First-principles data

Q: What does ωB97M-V/SMD//B3LYP-D4 with no outer waters give for aqueous [Ru(C2H8N2)2(H2O)2]²⁺ (octahedral, singlet, ligand bound by 4 amine N; ligand, in any protonation state: ethylenediamine)?
A: The minimum Ru–N(amine) Wiberg bond order is 0.36, the max WBI(Ru–N_amine) to the ligand is 0.43 and the Ru–O(H2O) WBI is 0.23.